Calculated properties

Calculations on TaCrSiC3 (#156) with HISS yield a net magnetic moment of 0.50 μB per atom.